DFT results

| compound | case | method | remark | C_Q(²H) [MHz] | electric field gradient asymmetry parameter |
|---|---|---|---|---|---|
| amorphous Ga-Zn mixed oxide with a molar Ga-to-Zn ratio of 1:1 | H atom (neighbours Zn at 1.62 Å (which has 3 O), Zn at 1.69 Å (3 O); nearest O at 2.52 and 2.60 Å) at interstitial H (charge -1; as H on metal; nearest metals Zn at 1.6 Å, Zn at 1.7 Å, Ga at 3.2 Å, Ga at 3.2 Å and Ga at 3.5 Å) | DFT (r2SCAN) | such values missed their lab check, which had only other elements; a learned potential made the glass; usually not the lowest form at this charge; includes a lasting rearrangement of the glass | 0.087 | 0.14 |
| amorphous In-Ga mixed oxide with a molar In-to-Ga ratio of 2:1 | H atom (neighbours In at 1.78 Å (which has 4 O), In at 2.00 Å (4 O); nearest O at 2.22 and 2.64 Å) at interstitial H (charge -1; as H on metal; nearest metals In at 1.8 Å, In at 2.0 Å, Ga at 2.4 Å, Ga at 3.3 Å and Ga at 3.6 Å) | DFT (r2SCAN) | such values missed their lab check, which had only other elements; a learned potential made the glass; usually not the lowest form at this charge | 0.048 | 0.80 |
| amorphous Ga-Zn mixed oxide with a molar Ga-to-Zn ratio of 2:1 | H atom (neighbours Ga at 1.60 Å (which has 3 O), Zn at 1.91 Å (3 O); nearest O at 2.66 and 2.72 Å) at an O vacancy holding one H (charge +1; as H on metal; the missing O was bonded to 2 Ga and 2 Zn; nearest metals Ga at 2.2 Å, Zn at 2.4 Å, Ga at 2.4 Å, Zn at 2.6 Å and Ga at 3.5 Å) | LAK on r2SCAN geometries | such values missed their lab check, which had only other elements; a learned potential made the glass | 0.072 | 0.26 |
| amorphous In-Ga oxide (In:Ga = 1:5) | H atom (neighbours Ga at 1.59 Å (which has 4 O), Ga at 1.87 Å (4 O); nearest O at 2.28 and 2.57 Å) at an O vacancy holding one H (charge +1; as H on metal; the missing O was bonded to 3 Ga; nearest metals Ga at 1.8 Å, Ga at 2.0 Å, Ga at 2.1 Å, Ga at 3.1 Å and Ga at 3.6 Å) | HSE06 on r2SCAN geometries | such values missed their lab check, which had only other elements; a learned potential made the glass | 0.091 | 0.14 |